Computed values

a-HfO2 with a surface OH coverage of 6.7 per nm², reaction [C2H3O2]* + HfCp2Me2 → Me* + [C2H3O2]Hf(C5H5)2Me* (HfCp2Me2 = bis(cyclopentadienyl)dimethylhafnium) at a full inhibitor layer of acetic acid (bound by AcOH + OH* → C2H3O2* + H2O; 6.7 per nm²), less one molecule per cell,, supercell area 1.19 nm², p_gas = 10 Pa | transition-state theory on rev-vdW-DF2//r²SCAN+rVV10 (remark: not checked against measurements; an unconfirmed saddle; one patch of a glass that a learned potential made; the product can fall back, so it assumes a further step that takes 1 s; with estimated vibrations) | log10 of net reaction events per site per second at 150 °C, disregarding competing reactions: -24.6 | log10 of net reaction events per site per second at 250 °C, disregarding competing reactions: -22.9 | log10 of net reaction events per site per second at 350 °C, disregarding competing reactions: -21.7